GaSnBi (I4mm) (+1% biaxial strain in the (100) plane) was studied in PBEsol (remark: doubtful), where its energy relative to the unstrained cell equals 0.905 meV/atom.
C5H5ClIAs (P21/m, monoclinic) was studied in PBEsol+D3(BJ) (remark: doubtful), where its hole mass (harmonic mean over directions) equals 1.901 m_e.
Fr2H4Ni (I4/mmm, tetragonal) (external pressure of 4.5 GPa) was studied in PET-MAD-S 1.6 (machine-learned potential), where its volume equals 20.4 Å³ per atom.
Pt3Se10SnZr (P3m1, trigonal) (under biaxial strain of +0.8% in the (0001) plane) was studied in GFN1-xTB (tight binding) (remark: doubtful: it relaxed to a cell whose proportions differ from the given one's by over 8%), where its volume equals 20.1 Å³ per atom.
Pb2S3Sn (Pmmn, orthorhombic) was studied in PET-OMAD-S (machine-learned potential), where its volume equals 25.1 Å³ per atom.
Within PBEsol, Al2Ba2O5 (P4/mmm, tetragonal) (keeping the Ba2Sc2O5 lattice) is found to have an electron effective mass of 0.30 electron masses.
Within rev-vdW-DF2, TiSnPtS6 (Cm) is found to have a formation energy of -0.79 eV per atom.
beta-C2CuRb was studied in LDA, where its shear modulus (Hill average) equals 17.24 GPa, its Young's modulus (Hill average) equals 45.02 GPa, its elastic constant C11 equals 32.58 GPa, its elastic constant C12 equals 20.09 GPa and its elastic constant C13 equals 0.93 GPa.